Formula  Case  Functional  Remark  Passivation reaction energy (negative if exothermic) exchanging atoms with α-rhombohedral B and Ge (Fermi level at mid-gap of Ge) [eV]
B incorporated in place of trivalent Ge (bonded to three Ge) near the interface of the Al2O3/Ge(001) stack  interface 2 (lower Ge(001) face in contact with Al2O3), 0.5 Å into the Ge  HSE06  one site in one model; not checked against measurements  1.19